{"formula": "ordered Si0.5Ge0.5", "sg": "P-3m1", "case": "+1.5% biaxial strain in the (0001) plane, other dimensions held", "xc": "GFN1-xTB (tight binding)", "energy relative to the unstrained cell [meV/atom]": 5.797, "mean in-plane stress, positive in tension [GPa]": 2.584}
{"formula": "AlAgSe2", "sg": "P3m1", "case": "-1.5% uniaxial strain along [1-100]", "xc": "CHGNet 0.3.0 (machine-learned potential)", "energy relative to the unstrained cell [meV/atom]": 0.502, "uniaxial stress, positive in tension [GPa]": -0.515}
{"formula": "rhombohedral BaTiO3", "sg": "R3m", "case": "+3% biaxial strain in the (10-10) plane, other dimensions held", "xc": "mBEEF", "energy relative to the unstrained cell [meV/atom]": 15.30, "mean in-plane stress, positive in tension [GPa]": 6.142}
{"formula": "Ag2Sr2AsPO8", "sg": "Amm2", "case": "+2% uniaxial strain along [010], other dimensions held", "xc": "PET-MAD-S 1.6 (machine-learned potential)", "energy relative to the unstrained cell [meV/atom]": 2.432, "uniaxial stress, positive in tension [GPa]": 2.611}
{"formula": "GeSiC2", "sg": "P-6m2", "case": "+1% uniaxial strain along [1-100]", "xc": "rev-vdW-DF2", "energy relative to the unstrained cell [meV/atom]": 1.936, "uniaxial stress, positive in tension [GPa]": 4.153}
{"formula": "paraelectric Al2BaO4", "case": "-1.5% uniaxial strain along [1-100]", "xc": "GGA-PBEsol", "energy relative to the unstrained cell [meV/atom]": 1.134, "uniaxial stress, positive in tension [GPa]": -1.647}
{"formula": "NiPt7", "sg": "Fm-3m", "case": "+1% biaxial strain in the (001) plane", "xc": "MACE-MPA-0 (machine-learned potential)", "energy relative to the unstrained cell [meV/atom]": 1.876, "mean in-plane stress, positive in tension [GPa]": 1.905}
{"formula": "HfSnSiGeO7", "sg": "P1", "case": "-3.6% uniaxial strain along [001]", "xc": "PET-OMAD-S (machine-learned potential)", "energy relative to the unstrained cell [meV/atom]": 4.863, "uniaxial stress, positive in tension [GPa]": -3.231}
{"formula": "YHOSe", "sg": "P2_1/m", "case": "-1.5% biaxial strain in the (001) plane", "xc": "MACE-MPA-0+D3(BJ) (machine-learned potential)", "energy relative to the unstrained cell [meV/atom]": 3.150, "mean in-plane stress, positive in tension [GPa]": -2.047}
{"formula": "ZnMg2O3", "sg": "P-6m2", "case": "+1% biaxial strain in the (0001) plane", "xc": "PET-OMAD-S (machine-learned potential)", "energy relative to the unstrained cell [meV/atom]": 1.617, "mean in-plane stress, positive in tension [GPa]": 2.265}
{"formula": "Ge2SiC", "sg": "Pmm2", "case": "+1.5% biaxial strain in the (001) plane", "xc": "GGA-PBEsol", "remark": "doubtful: the k-mesh, or the interpolation on it, may be too coarse", "energy relative to the unstrained cell [meV/atom]": 4.157, "mean in-plane stress, positive in tension [GPa]": 2.845}
{"formula": "Al2Ag2STeSe2", "sg": "C2", "case": "+1% biaxial strain in the (001) plane, other dimensions held", "xc": "r²SCAN", "energy relative to the unstrained cell [meV/atom]": 1.959, "mean in-plane stress, positive in tension [GPa]": 1.222}
{"formula": "GaAl2InAs2Sb2", "sg": "Pm", "case": "+0.75% biaxial strain in the (010) plane", "xc": "MS0", "energy relative to the unstrained cell [meV/atom]": 1.277, "mean in-plane stress, positive in tension [GPa]": 0.991}
{"formula": "Cu2HgSnTe4", "sg": "I-42m", "case": "+1.5% shear strain between [110] and [001]", "xc": "MACE-MPA-0 (machine-learned potential)", "energy relative to the unstrained cell [meV/atom]": 0.474, "shear stress [GPa]": 0.324}
{"formula": "AlGaAsSb", "sg": "R3m", "case": "-2% biaxial strain in the (0001) plane", "xc": "PET-OMat-S (machine-learned potential)", "energy relative to the unstrained cell [meV/atom]": 8.044, "mean in-plane stress, positive in tension [GPa]": -2.419}
{"formula": "ZnO", "case": "+1.8% shear strain between [1-100] and [11-20]", "xc": "CHGNet 0.3.0 (machine-learned potential)", "energy relative to the unstrained cell [meV/atom]": 0.391, "shear stress [GPa]": 0.583}
{"formula": "cubic BN", "case": "+3.6% uniaxial strain along [001], other dimensions held", "xc": "AM05", "energy relative to the unstrained cell [meV/atom]": 17.91, "uniaxial stress, positive in tension [GPa]": 27.43}
{"formula": "GaInS2Se", "sg": "Cm", "case": "+2.25% biaxial strain in the (001) plane, other dimensions held", "xc": "r²SCAN", "energy relative to the unstrained cell [meV/atom]": 6.047, "mean in-plane stress, positive in tension [GPa]": 1.621}
{"formula": "PbIn2CaBr6", "sg": "R3", "case": "+1.5% uniaxial strain along [0001]", "xc": "r2SCAN+SOC", "energy relative to the unstrained cell [meV/atom]": 0.242, "uniaxial stress, positive in tension [GPa]": 0.142}
{"formula": "scheelite-type VScO4", "sg": "I4_1/a", "case": "-1.5% biaxial strain in the (001) plane", "xc": "r²SCAN", "energy relative to the unstrained cell [meV/atom]": 5.425, "mean in-plane stress, positive in tension [GPa]": -5.674}
{"formula": "ordered In0.25Al0.75Sb", "sg": "Pmm2", "case": "+1.6% uniaxial strain along [100]", "xc": "vdW-DF2", "energy relative to the unstrained cell [meV/atom]": 1.523, "uniaxial stress, positive in tension [GPa]": 0.891}
{"formula": "SnIn5Ni6", "sg": "R32", "case": "+2.25% shear strain between [0001] and [1-100]", "xc": "PET-OMAD-S (machine-learned potential)", "energy relative to the unstrained cell [meV/atom]": 1.579, "shear stress [GPa]": 1.314}
{"formula": "CuLaO2", "sg": "P6_3/mmc", "case": "+0.5% biaxial strain in the (0001) plane", "xc": "TM", "energy relative to the unstrained cell [meV/atom]": 0.298, "mean in-plane stress, positive in tension [GPa]": 0.889}
{"formula": "SnWMoS6", "sg": "Cm", "case": "+2% uniaxial strain along [010], other dimensions held", "xc": "MACE-MPA-0+D3(BJ) (machine-learned potential)", "energy relative to the unstrained cell [meV/atom]": 4.882, "uniaxial stress, positive in tension [GPa]": 3.911}